With GGA-PBEsol, we obtain for hexagonal Hf3Cr3As2P (P-6, hexagonal) a density of states within about 0.4 eV of the Fermi level of 0.712 states/eV per atom and an energy of mixing from HfCrP and HfCrAs in the P-62m structure of 12.45 meV/atom.
Calculations on Ag on the Rh site (site 2 of 2) in tetragonal Ir5Rh3 intermetallic (P4/mmm, tetragonal) (doped with 8.33% silver) with MN15-L yield a density of states within about 0.4 eV of the Fermi level of 1.075 states/eV per atom.
With GGA-PBEsol, we obtain for cubic MnCr3Pt12 intermetallic (Im-3m, cubic) a density of states within about 0.4 eV of the Fermi level of 1.067 states/eV per atom, a spin polarisation near the Fermi level of 56.48 %, a largest spin moment on one atom of 3.686 μB, a magnetocrystalline anisotropy (positive for an easy axis) of 0.000 meV/atom, a magnetocrystalline anisotropy per volume (positive for an easy axis) of 0.000 MJ/m³ and an orbital moment of the most magnetic element of 0.064 μB.
With GGA-PBEsol, we obtain for a neutral Ni-on-Pt antisite defect in tetragonal Fe3PtNi4 intermetallic (I4/mmm, tetragonal) (32-atom host supercell) a density of states within about 0.4 eV of the Fermi level of 0.850 states/eV per atom, a spin polarisation near the Fermi level of -55.44 %, a net spin moment of the cell of 45.86 μB and a largest spin moment on one atom of 2.831 μB.
Calculations on a neutral vacancy on the Al sublattice in rhombohedral titanium niobium aluminum carbide (Ti3Nb2Al2C3) (R-3m, rhombohedral) (40-atom host supercell) with r²SCAN yield a density of states within about 0.4 eV of the Fermi level of 0.409 states/eV per atom.
With r²SCAN, we obtain for rhombohedral ZrTi6Sn4 intermetallic (R-3m, rhombohedral) a density of states within about 0.4 eV of the Fermi level of 0.988 states/eV per atom.
With r²SCAN+rVV10, we obtain for Pt on the Ni site (4-fold site) in tetragonal gold nickel telluride (AuNi5Te8) (I-4m2, tetragonal) (site fraction 1/10) a density of states within about 0.4 eV of the Fermi level of 0.560 states/eV per atom.
With HISS, we obtain for a neutral B interstitial in TaWSi4 (C2/m) (36-atom cell) a density of states within about 0.4 eV of the Fermi level of 0.158 states/eV per atom.
With GGA-PBEsol, we obtain for Nb2PtSi2 (P4/mbm) a density of states within about 0.4 eV of the Fermi level of 0.547 states/eV per atom.
With HSE, we obtain for Mn3B4 (C2/m) a density of states within about 0.4 eV of the Fermi level of 0.218 states/eV per atom, a spin polarisation near the Fermi level of -4.43 % and a largest spin moment on one atom of 3.416 μB. Experimentally, Mn3B4 (Immm) has an ordered moment of 0.44 μB (powder, for Mn, Mn at 4(g) site, neutron diffraction).
With r²SCAN, we obtain for cubic TiAuCu2 intermetallic (Fm-3m, cubic) a density of states within about 0.4 eV of the Fermi level of 0.590 states/eV per atom, a shear modulus (Hill average) of 48.93 GPa, a Young's modulus (Hill average) of 133.8 GPa and a Poisson's ratio (Hill average) of 0.367.
Calculations on Nb on the Ti site in cubic Ti2WAl intermetallic (Fm-3m, cubic) (site fraction 1/16) with r²SCAN+SOC yield a density of states within about 0.4 eV of the Fermi level of 0.585 states/eV per atom.
Calculations on Sc on the Pt site (4-fold site) in trigonal platinum silicide (Pt2Si) (P31m, trigonal) (site fraction 1/18) with r²SCAN yield a density of states within about 0.4 eV of the Fermi level of 0.228 states/eV per atom.
With DFT-LDA, we obtain for a neutral Ni vacancy (5-fold site) in Ni5Ge3 (P63/mcm) (32-atom cell) a density of states within about 0.4 eV of the Fermi level of 0.446 states/eV per atom.
Calculations on orthorhombic europium gold zinc germanide (EuAuZn2Ge) (Fmm2, orthorhombic) with HSE yield a density of states within about 0.4 eV of the Fermi level of 0.285 states/eV per atom, a spin polarisation near the Fermi level of 2.51 % and a largest spin moment on one atom of 6.967 μB.
With GGA-PBEsol, we obtain for tetragonal Ca2AgIn8 intermetallic (P4/mmm, tetragonal) a density of states within about 0.4 eV of the Fermi level of 0.435 states/eV per atom.
Calculations on Ag on the W site in hexagonal WRh3 intermetallic (P63/mmc, hexagonal) (site fraction 1/6) with GGA-PBEsol yield a density of states within about 0.4 eV of the Fermi level of 0.820 states/eV per atom.
Calculations on orthorhombic Sc6Au5Ga intermetallic (Cmmm, orthorhombic) with optB88-vdW yield a density of states within about 0.4 eV of the Fermi level of 0.779 states/eV per atom.
Calculations on tetragonal yttrium aluminum silicide (YAlSi) (I41md, tetragonal) with HISS yield a density of states within about 0.4 eV of the Fermi level of 0.158 states/eV per atom.
Calculations on a neutral vacancy on the Ag sublattice (site 1 of 2) in orthorhombic CaAg2TeSe4 (Imma, orthorhombic) (32-atom host supercell) with DFT-LDA yield a density of states within about 0.4 eV of the Fermi level of 0.433 states/eV per atom.
Calculations on Hf2PdCu2 (P4/mbm) with optB86b-vdW yield a density of states within about 0.4 eV of the Fermi level of 0.794 states/eV per atom.
Calculations on Ga substituting for Zn (site 3 of 3) in Zn12In (I4/mmm) (8.33% Ga) with HSE yield a density of states within about 0.4 eV of the Fermi level of 0.283 states/eV per atom.
With GGA-PBEsol, we obtain for cubic barium iridium zinc oxide (Ba2IrZnO6) (Fm-3m, cubic) (remark: not the ground state; doubtful: the moment doesn't fit the electron count, so bands are partly filled on this k-mesh) a density of states within about 0.4 eV of the Fermi level of 0.390 states/eV per atom, a spin polarisation near the Fermi level of 22.14 % and a largest spin moment on one atom of 1.100 μB.
With HISS, we obtain for a neutral Ge interstitial in tetragonal calcium rhodium germanide (CaRh2Ge2) (I4/mmm, tetragonal) (25-atom host supercell) a density of states within about 0.4 eV of the Fermi level of 0.295 states/eV per atom.
Calculations on Bi on the Se site (site 1 of 3) in orthorhombic Cu3SbSe4 (Pmn21, orthorhombic) (site fraction 1/16) with HSE yield a density of states within about 0.4 eV of the Fermi level of 0.245 states/eV per atom.
Calculations on Y6Te3Se2 (C2/m) with HSE yield a density of states within about 0.4 eV of the Fermi level of 0.471 states/eV per atom.
Calculations on Ga on the In site in orthorhombic Mg2Ag3In intermetallic (Cmmm, orthorhombic) (doped with 25% gallium) with rMGGAC yield a density of states within about 0.4 eV of the Fermi level of 0.241 states/eV per atom.
With r²SCAN+D3(BJ)-ATM+SOC, we obtain for Cu on the Mo site in A15 Mo3Sn (Pm-3n, cubic) (site fraction 1/24) a density of states within about 0.4 eV of the Fermi level of 0.564 states/eV per atom.
Calculations on tetragonal lanthanum tin phosphide (La8Sn5P) (I-4, tetragonal) with MS1 yield a density of states within about 0.4 eV of the Fermi level of 0.680 states/eV per atom.
With r²SCAN+rVV10, we obtain for a neutral vacancy on the Ag sublattice (5-fold site) in tetragonal Ca2Ag3Ga4Al intermetallic (P-4m2, tetragonal) (30-atom host supercell) a density of states within about 0.4 eV of the Fermi level of 0.422 states/eV per atom.
With LDA+SOC, we obtain for Ta on the Hf site in hexagonal HfB2 (site fraction 1/8) a density of states within about 0.4 eV of the Fermi level of 0.129 states/eV per atom.
Calculations on a neutral Ti-on-Au antisite in TiPtAu (I4mm) (27-atom cell) with HSEsol yield a density of states within about 0.4 eV of the Fermi level of 0.478 states/eV per atom.